Simulation summary

According to HSE06, CsRb3RhO4 (Cm) has a mean interatomic distance between cesium and its 4 nearest neighbouring atoms of 2.911 Å and a mean interatomic distance between rubidium and its 4 nearest neighbouring atoms of 2.878 Å.